DFT results

Calculations on one Au atom on a free-standing trigonal-prismatic (1H) WSe2 monolayer lacking one Se atom in the upper face and the Se atom directly beneath it with rev-vdW-DF2 on r2SCAN+rVV10 geometries (remark: not checked against measurements) yield an energy barrier for passing through the monolayer from the landing site of 2.34 eV.
With ωB97M-V/C-PCM//B3LYP-D4, we obtain for Ge–O bond scission in Ge(OH)F2-OGe(OH)3, a molecular model of GeO2, via acidic hydrolysis with H3O⁺ in water (3 added explicit waters, c(etchant) = 1 mol/L, along the associative path) (remark: this method missed its lab check; probably too high, as the hydronium must stay beside the bond) an overall free-energy barrier ΔG‡ (25 °C, largest climb from the reactants or any earlier minimum) of 65.3 kJ mol⁻¹ and a log10 of the reaction rate per bond in 1/s from the Eyring equation at 25 °C with 1 M etchant of 1.3.